Simulation summary

At the r²SCAN level, Sc2MgSn3 (C2/c) shows a dNN(Sc–Sn) of 2.98 angstrom and a dNN(Mg–Sn) of 2.99 angstrom.
At the r²SCAN level, L12 MnPd3 (Pm-3m) shows a dNN(Mn–Pd) of 2.76 angstrom.
At the r²SCAN level, Sc3TiAs4 (Cmmm) shows a dNN(Ti–As) of 2.64 angstrom and a dNN(Sc–As) of 2.69 angstrom.
At the r²SCAN+rVV10 level, CsCuHfTe3 (P21/m) shows a dNN(Cu–Te) of 2.61 angstrom, a dNN(Hf–Te) of 2.79 angstrom and a dNN(Cs–Te) of 3.74 angstrom.
According to r²SCAN, YNi4Rh (Cmmm) has a NN Ni–Ni separation of 2.40 angstrom, a dNN(Ni–Rh) of 2.51 angstrom and a dNN(Y–Ni) of 2.83 angstrom.
At the r²SCAN+rVV10 level, PbO (Cmcm) shows a dNN(Pb–O) of 2.22 angstrom.
According to r²SCAN+rVV10, TlPaSe3 (R-3) has a dNN(Pa–Se) of 2.76 angstrom and a dNN(Tl–Se) of 3.16 angstrom.
At the r²SCAN level, Sr2Au5Sn2 (C2/m) shows a dNN(Au–Sn) of 2.73 angstrom, a NN Au–Au separation of 2.74 angstrom and a dNN(Sr–Au) of 3.22 angstrom.
At the r²SCAN+rVV10 level, NaGaSn2Br6 (R3) shows a dNN(Sn–Br) of 2.81 angstrom, a dNN(Na–Br) of 2.94 angstrom and a dNN(Ga–Br) of 3.09 angstrom.
At the r²SCAN level, Rb2ReF7 (C2/c) shows a dNN(Re–F) of 1.94 angstrom and a dNN(Rb–F) of 2.74 angstrom.
According to r²SCAN+rVV10, C15H12N6O3Zn (P-1) has a dNN(O–H) of 0.98 angstrom, a dNN(C–H) of 1.09 angstrom, a dNN(C–N) of 1.16 angstrom, a NN C–C separation of 1.38 angstrom, a dNN(Zn–N) of 2.08 angstrom and a dNN(Zn–O) of 2.09 angstrom.
According to r²SCAN, YFeAl5 (P4/mmm) has a dNN(Fe–Al) of 2.48 angstrom and a dNN(Y–Al) of 2.99 angstrom.
At the r²SCAN level, TiTa6Nb (Amm2) shows a dNN(Ta–Nb) of 2.84 angstrom, a NN Ta–Ta separation of 2.85 angstrom and a dNN(Ti–Nb) of 2.86 angstrom.
At the r²SCAN+rVV10 level, TlRe3Br10 (C2/m) shows a NN Re–Re separation of 2.42 angstrom, a dNN(Re–Br) of 2.43 angstrom and a dNN(Tl–Br) of 3.12 angstrom.
According to r²SCAN, HfRhZnAl (F-43m) has a dNN(Hf–Rh) of 2.72 angstrom, a dNN(Hf–Zn) of 2.72 angstrom and a dNN(Rh–Al) of 2.72 angstrom.
According to r²SCAN, Rh2GeBi (Pmc2_1) has a dNN(Rh–Ge) of 2.37 angstrom and a dNN(Rh–Bi) of 2.68 angstrom.